DFT results

Formula  Symmetry  System  Theory  Remark  Formation energy E_f [eV]
triclinic AgAl3  #2  neutral Al on the Ag site (Al(Ag)), Ag-rich limit, 32-atom supercell  DFT (PBE)  -  0.0
Sr6AlGaN6  P-6  neutral H interstitial, 28-atom cell, from the pure elements  PBE+D3(BJ)  doubtful: it includes the strain energy of another functional's geometry  -0.1